Calculated properties

We ran transition-state theory on r²SCAN+rVV10 on the reaction Ti(NMe2)4 → C8H23N4Ti* + H* (by C-H scission; Ti(NMe2)4 = tetrakis(dimethylamido)titanium) on bare Co(0001) surface (0.84 nm² cell, gas at 10 Pa) (remark: this method missed its lab check on sticking probabilities; crowded by its periodic images; with estimated vibrations) and found that its Arrhenius activation energy of the reaction from the adsorbed state (250 °C) is 0.46 eV, its log10 of the prefactor of the reaction from the adsorbed state in s⁻¹ (250 °C) is 12.7, its log10 of the rate constant of the reaction from the adsorbed state in s⁻¹ (250 °C) is 8.2, its log10 of the reverse rate constant in s⁻¹ (250 °C) is 4.6 and its log10 of the reaction probability per collision (250 °C) is 0.0.

We ran r2SCAN on a tellurium dopant on an oxygen site (TeO) in monoclinic zirconia [P21/c, No. 14] (on the O site with 4 Zr neighbours at a mean 2.21 Å, net spin 0 μB at charge +4 and 1 μB at charge +3) (remark: it has rearranged away from the named sites; one charge is never the lowest (negative U); from an extrapolated curve; such barriers missed their lab check, and real ones can be far lower) and found that its classical capture barrier from the configuration-coordinate curves (electron capture at charge +4) is 0.15 eV.

When one H2 molecule in organosilicate glass (SiCOH) with one methyl group to three Si (modelled as Si30C10O55H30) (at one cell's bottleneck, in a ring of 11 Si and 11 O atoms, centred 1.76 Å from the nearest atom of the undisturbed glass, closest contact H to H 2.01 Å) is calculated with r²SCAN on r²SCAN+rVV10 geometries (remark: not checked against measurements; the glass is a bond-switching model), the barrier to permeation (highest point of the easiest path through the glass, relative to the free gas) is 0.40 eV and the barrier to diffusion (highest point of the easiest path through the glass, relative to the lowest site) is 0.43 eV.

When the etch step (*Si)SiH(OH)2 + HCl(g) → *SiH + SiHCl(OH)2(g) (HCl breaking the last Si-Si back bond) on slab of Si(111) whose top-layer atoms are each capped with one H (1.15 nm² cell) is calculated with transition-state theory on HSE06-D3(BJ)//r²SCAN+rVV10 with a CCSD(T) cluster correction (remark: r2SCAN+rVV10 missed its lab check on barriers), the log10 of the rate of crossing the barrier in s⁻¹ (from the gas at 1 Torr, per free site, 25 °C) is -19.3, the log10 of the rate of crossing the barrier in s⁻¹ (from the gas at 1 Torr, per free site, 250 °C) is -10.2, the log10 of the rate of crossing the barrier in s⁻¹ (from the gas at 1 Torr, per free site, 600 °C) is -5.3, the log10 of the rate constant of crossing the barrier in s⁻¹ (from the adsorbed state, 25 °C) is -13.8 and the log10 of the rate constant of crossing the barrier in s⁻¹ (from the adsorbed state, 250 °C) is -3.1.

We ran r2SCAN on an O atom (bonded to 1 In and 3 Zn; 3.56 Å from the defect) at interstitial H (charge -1; as a hydroxyl; nearest metals Ga at 2.7 Å, In at 2.8 Å, In at 2.8 Å, Zn at 2.9 Å and In at 2.9 Å) in amorphous InGaZnO4 (remark: not checked against measurements; a learned potential made the glass; it may ionize in a larger cell; metals trap two of the electrons, and in HSE06 such forms are almost never as stable as charge +1; without the cell's charged background, about 0.2 eV higher per unit of positive charge; with the core hole its sign may differ) and found that its initial-state O 1s binding-energy shift (relative to its element's mean in the defect-free film) is -0.15 eV and its initial-state O 1s binding-energy shift (relative to the same atom without the defect) is -0.18 eV.

When RhCl(PF3)2* + H* -> Rh(PF3)2* + HCl* on Al/Rh-terminated RhAl (110) is calculated with rev-vdW-DF2 (remark: this method missed its lab check; only an estimate, as no saddle converged; the top lies below the separated reactants or products), the activation barrier from the separately adsorbed reactants is 0.54 eV.

When a polycrystalline face-centred cubic Al wire with a 0.5-nm nonconductive liner (trench twice as deep as wide, 295 K, diffuse walls, grains as long as the conductor is wide) is calculated with PBEsol + a Boltzmann-Landauer line model (remark: not checked against measurements; some of the line model's inputs missed their lab checks), the resistance per length (8 nm wide trench) is 1130 Ω/μm, the resistance per length (10 nm wide trench) is 573 Ω/μm, the resistance per length (15 nm wide trench) is 177 Ω/μm, the resistance per length (20 nm wide trench) is 79.9 Ω/μm and the resistance per length (50 nm wide trench) is 7.64 Ω/μm.

We ran DD-r²SCAN on a rhenium dopant on a silicon site (ReSi) in β-silicon nitride [P63/m, No. 176] (net spin 0 μB at charge -1 and 1 μB at charge -2, in a metastable form at charge -1) (remark: one charge is never the lowest (negative U); such values missed their lab check) and found that its emission width at 0 K (electron capture at charge -1) is 0.51 eV and its emission width at 0 K (hole capture at charge -2) is 0.52 eV.